First-principles data

formula	symmetry	system	theory	remark	result
rutile SnO2	P42/mnm	Al on Sn's site	DD-RSH-CAM	the carriers may be the host's own; a charge may not be stable; a further charge may be stable; this method missed its lab check	highest stable defect charge state 2 e
B-Ta2O5	C2/c, No. 15	sulfur at the oxygen position, 4e Wyckoff site, 2 Ta neighbours, mean distance 1.91 Å	DFT-HSE06	a further charge may be stable	highest stable defect charge state 6 e; lowest thermodynamically stable charge state -1 e
2H-WS2	-	arsenic at the sulfur position	r2SCAN+rVV10 with HSE06 band edges	this method missed its lab check	highest stable defect charge state 0.00 e; lowest thermodynamically stable charge state -1 e
molybdenite (MoS2)	P6_3/mmc, No. 194	potassium interstitial	DFT-HSE06	a lower state may be missing; this method missed its lab check	highest stable defect charge state 1 e; lowest thermodynamically stable charge state 0.00 e
rock-salt MgO	-	fluorine at the oxygen position	DFT-HSE06	a further charge may be stable; this method missed its lab check	highest stable defect charge state 1 e; lowest thermodynamically stable charge state 0.00 e
In3AlAs4	P-43m, No. 215	cobalt at the indium position, alloy with ordered site occupancies	DFT-HSE06	a further charge may be stable; this method missed its lab check	highest stable defect charge state 0.00 e; lowest thermodynamically stable charge state -1 e
wurtzite BeO	P63mc	interstitial Ru	DFT-HSE06	a lower state may be missing; a charge may not be stable; a further charge may be stable; the carriers may be the host's own; this method missed its lab check	highest stable defect charge state 4 e
B4 ZnO	-	molybdenum at the zinc position	r2SCAN with HSE06 band edges	a further charge may be stable	highest stable defect charge state 4 e; lowest thermodynamically stable charge state 1 e
alpha-Si3N4	-	palladium interstitial	r2SCAN with HSE06 band edges	a lower state may be missing; a further charge may be stable	highest stable defect charge state 2 e
Si2ON2	Cmc21	Fe on Si's site	DFT-HSE06	this method missed its lab check	highest stable defect charge state 1 e; lowest thermodynamically stable charge state -2 e
HfSiO4	I41/amd	P on Hf's site	DD-RSH-CAM	this method missed its lab check	highest stable defect charge state 1 e; lowest thermodynamically stable charge state -3 e
GeSi3	P-4m2, No. 115	gadolinium at the silicon position, chemically ordered alloy, 2g lattice site, coordination shell of 2 Si and 2 Ge with mean radius 2.38 Å	r2SCAN with HSE06 band edges	this method missed its lab check	highest stable defect charge state 1 e; lowest thermodynamically stable charge state -1 e
corundum-type Ga2O3	-	tin at the gallium position	DFT-HSE06	this method missed its lab check	highest stable defect charge state 1 e; lowest thermodynamically stable charge state 0.00 e
diamond cubic Si	Fd-3m, No. 227	copper at a substitutional site	DFT-HSE06	this method missed its lab check	highest stable defect charge state 1 e
C	Fd-3m, No. 227	niobium at a substitutional site	r2SCAN with HSE06 band edges	-	highest stable defect charge state 1 e; lowest thermodynamically stable charge state -1 e
wurtzite GaN	P6_3mc, No. 186	sodium at the gallium position	DD-RSH-CAM	-	highest stable defect charge state 1 e; lowest thermodynamically stable charge state -2 e
zinc-blende BP	F-43m	interstitial Na	r2SCAN with HSE06 band edges	a lower state may be missing	highest stable defect charge state 1 e; lowest thermodynamically stable charge state 0.00 e
3C-SiC	-	selenium at the carbon position	r2SCAN with HSE06 band edges	a further charge may be stable	highest stable defect charge state 2 e; lowest thermodynamically stable charge state 0.00 e
ScAl7N8	Cm, No. 8	silicon at the nitrogen position, ordered compound, not a random alloy, Wyckoff site 2a, 4 × Al at d_avg = 1.94 Å	DD-RSH-CAM	a charge may not be stable; the carriers may be the host's own; this method missed its lab check	highest stable defect charge state 7 e
ZrO2	Pca21	interstitial Cl	DD-RSH-CAM	a lower state may be missing; the guest may have taken a host atom's site; a further charge may be stable; this method missed its lab check	highest stable defect charge state 1 e; lowest thermodynamically stable charge state -2 e
w-AlN	-	chlorine interstitial	DFT-HSE06	a lower state may be missing; this method missed its lab check	highest stable defect charge state 1 e; lowest thermodynamically stable charge state -1 e
wurtzite CdS	P63mc	Ni on Cd's site	r2SCAN+rVV10 with HSE06 band edges	this method missed its lab check	highest stable defect charge state 1 e
α-GeSe	Pnma	Al on Ge's site	r2SCAN+rVV10 with HSE06 band edges	this method missed its lab check	highest stable defect charge state 1 e; lowest thermodynamically stable charge state -1 e
tetragonal BaTiO3	P4mm	interstitial Cu	DFT-HSE06	the perfect host is probably unstable at 0 K; a further charge may be stable; a lower state may be missing; this method missed its lab check	highest stable defect charge state 3 e; lowest thermodynamically stable charge state 0.00 e
zinc-blende GeSi	-	bismuth at the silicon position	DD-RSH-CAM	this method missed its lab check	highest stable defect charge state 1 e; lowest thermodynamically stable charge state 0.00 e
zinc-blende AlP	-	antimony at the phosphorus position	DD-RSH-CAM	-	highest stable defect charge state 1 e; lowest thermodynamically stable charge state 0.00 e
O_ads on free-standing monolayer puckered SnSe	-	-	DFT-HSE06	a further charge may be stable	most positive thermodynamically stable charge 0.00 e; minimum stable charge state -2 e
GeAsSe	Pnna, No. 52	silicon interstitial	r2SCAN+rVV10 with HSE06 band edges	a further charge may be stable; a charge may not be stable; a lower state may be missing	highest stable defect charge state 4 e
ferroelectric LiTaO3	R3c, No. 161	gallium at the tantalum position	DFT-HSE06	a further charge may be stable	highest stable defect charge state 3 e; lowest thermodynamically stable charge state -2 e
h-BN	P63/mmc	La on B's site	r2SCAN+rVV10 with HSE06 band edges	a further charge may be stable	highest stable defect charge state 1 e; lowest thermodynamically stable charge state -1 e
wurtzite CdSe	-	boron interstitial	DFT-HSE06	a lower state may be missing; this method missed its lab check	highest stable defect charge state 3 e; lowest thermodynamically stable charge state 0.00 e
Zn2SnO4	P4122	Bi on Zn's site, on the 4c site with 4 O neighbours at a mean 1.99 Å	DFT-HSE06	a further charge may be stable; a charge may not be stable; the carriers may be the host's own	highest stable defect charge state 3 e